DFT results

When a neutral Cu-on-Rh antisite in RhCu2Al4 [Cmmm] (42-atom cell) is calculated with DFT-r2SCAN, the average displacement of first-nearest-neighbor atoms away from the defect site is 0.004 angstrom and the maximum atomic displacement in the host lattice is 0.042 angstrom. We ran DFT-r2SCAN on LaCu2P2(100) [P4/nmm] (thickness t = 4.2 Å) and found that its work function Φ is 4.09 eV. We ran DFT-HSE06 on Sr2SnS3 [C2/c] and found that its median optical transition energy is 5.102 eV. When bromine on the chlorine site in a sheet of ScOCl (scandium oxychloride) (1-in-8 replacement) is calculated with DFT-HSE06, the lattice constant a is 3.476 angstrom, the unit-cell parameter b is 3.951 angstrom, the separation of the outermost nuclei along the surface normal is 5.681 angstrom, the mean dopant–neighbour distance over the 2 closest atoms is 2.657 angstrom and the ΔA_atom/A_atom is 0.271 %. We ran DFT-PBEsol on CoMoAs2(10-10) [P63/mmc] (thickness t = 8.9 Å) and found that its mean density of states in a window of roughly ±0.2 eV centred on E_F is 0.784 states/eV per atom. We ran r²SCAN+D3(BJ) on gallium on the mercury site in HgWO4 (mercury tungstate) [C2/c] (1-in-4 replacement) and found that its computed width of the largest electronic gap close to E_F is 2.603 eV and its computed electronic gap between occupied and empty levels is 0.000 eV. When Cd2HgZn2Se5(11-20) [R3m] (thickness t = 6.3 Å) is calculated with DFT-HSE06, the VBM depth below vacuum is 6.13 eV. When Ta2Co6B(111) [Fm-3m] (thickness t = 12.7 Å) is calculated with DFT-PBEsol, the work function Φ is 5.23 eV. When PdCuZn2 [P4/mmm] is calculated with DFT-PBEsol, the mean density of states in a window of roughly ±0.4 eV centred on E_F is 0.320 states/eV per atom. We ran MS-B86bl on Te substituting for S (site 1 of 5) in Cs2Ba3Cu2Sb2S10 [P-1] (1 in 20) and found that its computed width of the largest electronic gap close to E_F is 1.600 eV and its computed electronic gap between occupied and empty levels is 1.600 eV. We ran BLYP on Li3PTe2Se2 [Pc] and found that its average volume per atom is 28.9 Å^3/atom. We ran SevenNet-l3i5 (machine-learned potential) on Sc8AlIn3Se4 [R-3m] and found that its average volume per atom is 21.9 Å^3/atom.